First-principles data

## ordered Zn0.25Cd0.75Te in P-43m
PBEsol results
ΔE_mix vs. F-43m ZnTe and F-43m CdTe: 6.781 meV per atom